Computed values

formula; space group; case; theory; remark; result; expt.
surface-fluorinated monoclinic HfO₂(-111) (F coverage: 18.3 atoms/nm²); -; reaction Hf(OCH3)4* → Hf vacancy + Hf(OCH3)4(g) at a top Hf atom (originally bonded to already come out onto the surface, 6.3 Å from its site, and has 6 F), in a rebuilt form of the surface, 1.31 nm² cell; HSE06-D3(BJ)//r²SCAN+rVV10; "not checked against measurements; includes a rearrangement of the surface; the surface has many rebuilt forms, and lower ones may exist; the surface is metastable, as it has a lower form"; E_des(etch product) 3.78 eV; -
bare Ru(0001) surface; -; "reaction HfCl4 → HfCl3* + Cl* at a full inhibitor layer of 2,2,6,6-tetramethyl-3,5-heptanedione (enol) (bound by Hthd → C11H19O2* + ½ H2; 1.9 per nm²), less one molecule per cell,, 1.57 nm² cell, gas at 10 Pa"; transition-state theory on rev-vdW-DF2//r²SCAN+rVV10; "not checked against measurements; with estimated vibrations"; "Arrhenius activation energy of the reaction from the adsorbed state at 250 °C 0.19 eV; log10(k/s⁻¹) from the adsorbed state at 250 °C 11.3; log10(k_rev/s⁻¹) at 250 °C 11.4; log10(r_fwd / s⁻¹) per site at 250 °C, reverse reaction neglected 4.1"; -
gas-phase reaction Si(NMe2)3(NEtMe) → Si(NMe2)3 + NEtMe; -; -; a collision-limit estimate on r²SCAN-D4//PBE0-D3(BJ); not checked against measurements; "maximum possible log10 k∞ at 200 °C, k∞ in s⁻¹ -19.4; maximum possible log10 k∞ at 300 °C, k∞ in s⁻¹ -12.3; maximum possible log10 k∞ at 400 °C, k∞ in s⁻¹ -7.4"; -
gaseous MoO(Me-amd); -; name: (N,N'-dimethylacetamidinato)oxomolybdenum; ωB97M-V//ωB97X-D3(BJ); -; ΔE_relax (cation, neutral geometry → cation geometry) -0.39 eV; -
clean (110)-oriented GaP surface; -; reaction Si (adatom) + Ga (top layer) → Si (top layer) + Ga (adatom) (an adatom's exchange into the top layer), 1.25 nm² cell; HSE06-D3(BJ)//r²SCAN+rVV10; not checked against measurements; "activation barrier 0.84 eV; E_a,rev 1.83 eV; overall energy barrier (largest rise from any state to a later one) 0.84 eV"; -
F–Cl pair (neutral atoms, isolated); -; lowest electronic state found, relative to the separate atoms; scalar-relativistic CCSD(T); not checked against measurements; "two-body interaction energy at 0.8 Å separation 73.46 eV; two-body interaction energy at 0.9 Å separation 39.74 eV; two-body interaction energy at 1 Å separation 20.77 eV; two-body interaction energy at 1.1 Å separation 9.969 eV; two-body interaction energy at 1.2 Å separation 3.823 eV; two-body interaction energy at 1.3 Å separation 0.387 eV"; -
Ti(cyclo[CCHCHCHCH])(N(CH3)2)3 adsorbed on Si-terminated C49-TiSi2(021) (axes a < c < b); -; -; rev-vdW-DF2; this method missed its lab check; ΔE_f [Ti(s), CH₄(g), NH₃(g), H₂(g) reference] 8.04 eV; -
ZrSi₂(110); Cmcm; outer planes as cut: Si/Zr/Zr/Si at depths of 0.0/0.5/1.3/1.8 Å, axes: 3.7 × 14.8 × 3.7 Å; RPBE//rev-vdW-DF2; not checked against measurements; vacuum work function 4.0 eV; ZrSi2 (Cmcm): work function 3.9 eV
La-substituted wurtzite GaN (41.7% cation-site substitution); -; stress-free, one quasi-random Ga28La20N48 cell; HSE06 hybrid DFT; not checked against measurements; open-circuit longitudinal sound velocity along the c axis 5.55 km s⁻¹; -
amorphous multicomponent oxide with In, Ga and Zn cations in a mole ratio of 2:1:1; -; "O atom (bonded to 1 In, 1 Ga and 1 Zn; 2.66 Å from the defect) at interstitial H (charge -1; as H on metal; nearest metals In at 1.8 Å, Ga at 2.6 Å, Zn at 2.7 Å, Zn at 2.7 Å and In at 2.7 Å)"; r2SCAN meta-GGA; "such values missed their lab check; a learned potential made the glass; usually not the lowest form at this charge; includes a lasting rearrangement of the glass"; "¹⁷O quadrupolar coupling constant C_Q 5.69 MHz; EFG tensor asymmetry 0.51"; -
CoW₂B₂; Immm; averaged over orientations, single crystal with fully diffuse surfaces; RPBE + a Boltzmann size-effect model; "not checked against measurements; its bulk resistivity comes from a calculation that missed its lab check"; "ρ(295 K) of a square wire, w = h = 5 nm 43.2 uOhm cm; ρ(295 K) of a square wire, w = h = 10 nm 31.2 uOhm cm; ρ(295 K) of a square wire, w = h = 20 nm 25.4 uOhm cm; ρ(295 K) of a square wire, w = h = 50 nm 22.1 uOhm cm"; -
F-43m InP host with carbon incorporated at 3.12% of the indium lattice positions (6.1×10²⁰ cm⁻³); -; periodic array of neutral dopants, at the undoped r2SCAN+rVV10 lattice, site symmetry 3m, no spin-orbit coupling; LAK on r²SCAN geometries; "not checked against measurements; another form is close in energy, and other methods may prefer it"; "mag. moment/dopant 1 μ_B; local magnetization on C 0.35 μ_B; magnetic moment on the neighbours of C 0.00 μ_B"; -
amorphous multicomponent oxide with In, Ga and Zn cations in a mole ratio of 2:1:2; -; "O atom (bonded to 2 In and 2 Zn; 2.77 Å from the defect) at interstitial H (charge -1; as a hydroxyl; nearest metals Zn at 2.4 Å, Zn at 2.4 Å, Zn at 2.6 Å, In at 2.9 Å and In at 3.0 Å)"; r2SCAN meta-GGA; "such values missed their lab check; a learned potential made the glass; it may ionize in a larger cell; metals trap two of the electrons, and in HSE06 such forms are almost never as stable as charge +1; includes a lasting rearrangement of the glass"; "¹⁷O quadrupolar coupling constant C_Q 2.39 MHz; EFG tensor asymmetry 0.76"; -
bare Ru(0001) versus AlN(0001), with NH2 on three in four of the top Al atoms and NH3 on the rest; -; "initial uptake of tricarbonyl(trimethylenemethane)ruthenium after the inhibitor bis(dimethylamino)dimethylsilane (100 Pa; a full layer wherever it stays), precursor at 10 Pa"; transition-state theory on rev-vdW-DF2//r²SCAN+rVV10 (no better than guessing on published processes); "this method missed its lab check on sticking probabilities; first steps on ideal surfaces, not a film's selectivity; this approach missed its lab check on selectivity; uptake on AlN may be too low; uptake on Ru(0001) may be too high"; "log10[uptake rate on Ru(0001) / uptake rate on AlN] at 150 °C 7.7; log10[uptake rate on Ru(0001) / uptake rate on AlN] at 250 °C 6.0; log10[uptake rate on Ru(0001) / uptake rate on AlN] at 350 °C 4.8"; -
Al₈Cu₄Lu; I4/mmm; r2SCAN structure; HSE06 + Boltzmann transport with a constant mean free path; the same calculation in r2SCAN missed its lab check; "apparent Hall density at T = 295 K based on the magnitude of the average R_H 4.22 ×10²² cm⁻³; 295 K Hall mobility per nm of MFP 0.842 cm²/(V s)"; -
an isolated pair of neutral Be and Ba atoms; -; lowest electronic state found, relative to the separate atoms; scalar-relativistic PBE0; not checked against measurements; "two-body interaction energy at 0.4 Å separation 908.7 eV; two-body interaction energy at 0.45 Å separation 679.3 eV; two-body interaction energy at 0.5 Å separation 516.1 eV; two-body interaction energy at 0.6 Å separation 306.8 eV; two-body interaction energy at 0.7 Å separation 190.6 eV; two-body interaction energy at 0.8 Å separation 124.7 eV"; -
Cu at the Σ3 (112)[1-10] twin (coherent, symmetric tilt) in bcc Mo; -; substituting for Mo, 2.74 solute atoms per nm²; r²SCAN + Landauer transport; "this method missed its lab check on pure metals' clean boundaries; may not be converged"; "RA_doped − RA_clean 0.131 fΩ m²; area-normalized resistance 0.791 fΩ m²; average reflection probability R 48.7 %; Landauer G/A 0.6154 ×10¹⁵ S/m²"; -
Si₀.₅Ge₀.₅(100)-(2×1), with one H on each dimer atom, after replacing 4.9 H per nm² by Cl; -; removal of one surface atom as GeCl(g), 1.23 nm² cell; rev-vdW-DF2//r²SCAN+rVV10; "not checked against measurements; an upper bound; one random arrangement of the alloy"; minimum removal energy over the sites sampled, any ligands coming from the surface 4.49 eV; -
amorphous InGaZnO4 (cooled at 270 K/ps); -; In atom (bonded to 6 O at 2.10 to 2.45 Å), defect-free, quenched sample 6; r2SCAN meta-GGA; "such values missed their lab check, which had only other elements; a learned potential made the glass"; "C_Q(¹¹⁵In) -238 MHz; EFG tensor asymmetry 0.35"; -
amorphous HfO₂ surface with an OH density of 6.7 nm⁻²; -; N,N-dimethylaniline adsorbed, 1.19 nm² cell; ωB97M-V//r²SCAN+rVV10; "not checked against measurements; one patch of a glass that a learned potential made"; E_ads of the molecule (negative = bound) -1.39 eV; -
amorphous Al2O3 with 7.2 OH per nm²; -; "reaction [C6H6N]* + Mo(PhEt)2 → [C6H6N]Mo(PhEt)* + PhEt (Mo(PhEt)2 = bis(ethylbenzene)molybdenum) at a full inhibitor layer of aniline (bound by aniline + OH* → C6H6N* + H2O; 4.5 per nm²), less one molecule per cell,, 1.11 nm² cell"; rev-vdW-DF2//r²SCAN+rVV10; "not checked against measurements; one patch of a glass that a learned potential made; the slab has a lower form"; ΔE, separated reactants → separated products 1.29 eV; -
Nb; Im-3m; Mn on Nb's site at the 1/2⟨111⟩ edge dislocation, Burgers vector 1/2⟨111⟩, line along ⟨112⟩, glide plane (110), one defect per 8.0 Å of line; DFT (PBEsol); -; "nearest-neighbor distance of Mn in the bulk 2.73 Å; Löwdin charge of Mn in the bulk 0.33 e"; -
wurtzite Zn0.67Mg0.33O with Al on 12.5% of the cation sites and compensating vacancies on 6.25% of the cation sites; -; stress-free, one quasi-random Zn23Mg16Al6O48 cell, single domain; DFT-LDA; the same calculation in r2SCAN+rVV10 missed its lab check; "piezoelectric strain constant d33 20.8 pm/V; piezoelectric strain constant d31 -8.6 pm/V; piezoelectric strain constant d15 -10.6 pm/V; substrate-clamped piezoelectric response d33,f along c 10.47 pm/V"; -
gas-phase dissociative electron attachment e⁻ + SeH(OiPr) → Se(OiPr)⁻ + H; -; -; B2GP-PLYP-D3(BJ)//ωB97X-D3(BJ); not checked against measurements; thermodynamic threshold energy at 0 K 1.06 eV; -